DFT results

Formula & Symmetry & Functional & Result \\
\hline
Ca$_{2}$Pt$_{7}$Al$_{12}$ & P$\bar{6}$, no. 174 & r2SCAN & Ca-3d N(E$_{F}$) per eV per Ca atom 0.28; Pt-5d N(E$_{F}$) per eV per Pt atom 0.17; Al-3p N(E$_{F}$) per eV per Al atom 0.32 \\
Ra$_{2}$AgF$_{6}$ & Cmce, no. 64 & r2SCAN shifted to the HSE06 gap & n$_{a}$(589 nm) 1.71; refractive index along the b axis at 589 nm 1.80; n (E ∥ c, λ = 589 nm) 1.86 \\
Ca$_{2}$CeThP$_{4}$ & P2/m, no. 10 & r2SCAN+rVV10 & 5d orbital population per Ce atom (occupied states) 2.3; 4f orbital population per Ce atom (occupied states) 1.0; occupied Ce 4f band center relative to the valence band maximum -0.55 eV; 6d orbital population per Th atom (occupied states) 2.5; 5f orbital population per Th atom (occupied states) 0.6; occupied Th 5f band center relative to the valence band maximum -0.85 eV \\
Mg$_{5}$Rh$_{6}$As & Immm, no. 71 & r2SCAN & minimum rhodium–arsenic bond distance d$_{min}$ 2.54 angstrom; minimum magnesium–rhodium bond distance d$_{min}$ 2.62 angstrom \\
C$_{20}$H$_{16}$Cl$_{2}$N$_{4}$O$_{8}$Pt & P$\bar{1}$, no. 2 & HSE06 & calculated E$_{g}$ 3.44 eV \\
YIrPO & P4/nmm, no. 129 & r2SCAN & 2p orbital population per O atom (occupied states) 4.9; centroid of the occupied O 2p PDOS (E$_{F}$ = 0) -4.88 eV \\
Ga4Al & P4/mmm & r2SCAN & V/N 19.1 Å^3/atom \\
C14H13CuN2O6P & P-1 & r2SCAN+rVV10 & V$_{zz}$(Cu) -13.5 ×10²¹ V/m²; Cu quadrupolar asymmetry parameter η$_{Q}$ 0.44; Cu quadrupolar coupling magnitude 71.8 MHz; highest nuclear quadrupole resonance frequency of copper 37.0 MHz; V$_{zz}$(P) 1.78 ×10²¹ V/m²; P quadrupolar asymmetry parameter η$_{Q}$ 0.65 \\
La$_{2}$PdZn$_{2}$ & C2/m, no. 12 & r2SCAN & La-5d N(E$_{F}$) per eV per La atom 1.02; La-4f N(E$_{F}$) per eV per La atom 0.12; Pd-4d N(E$_{F}$) per eV per Pd atom 0.13; Zn-3d N(E$_{F}$) per eV per Zn atom 0.009 \\
Cs$_{2}$Ga$_{2}$As$_{2}$O$_{7}$ & Imm2, no. 44 & r2SCAN & E_above_hull 0.0 meV atom⁻¹; cohesive energy of the solid 4.36 eV per atom; theoretical density 4.33 g/cc \\
ferric niobate & C2/m, no. 12 & r2SCAN+U & stiffness matrix element C$_{11}$ 262 GPa; stiffness matrix element C$_{12}$ 138 GPa; stiffness matrix element C$_{13}$ 116 GPa; stiffness matrix element C$_{22}$ 325 GPa; stiffness matrix element C$_{23}$ 97.4 GPa; stiffness matrix element C$_{33}$ 309 GPa \\
Ca$_{2}$YMgO & P4/mmm, no. 123 & r2SCAN & 4d orbital population per Y atom (occupied states) 2.2; centroid of the occupied Y 4d PDOS (E$_{F}$ = 0) -1.69 eV; 2p orbital population per O atom (occupied states) 5.2; centroid of the occupied O 2p PDOS (E$_{F}$ = 0) -5.45 eV \\